Computed values

[one-shot HSE06 on r2SCAN+rVV10 orbitals and geometries] free-standing (110) slab of polar orthorhombic (Pca21) Hf0.5Zr0.5O2 with 8 cation layers, P along c, Hf and Zr ordered on alternate planes, 3 NH substituted for as many O per 37 Å² on each face (remark: not checked against measurements; sensitive to the arrangement of H): ionization energy shift with respect to the bare film (referenced to the bulk band edge, average of both faces) = 0.01 eV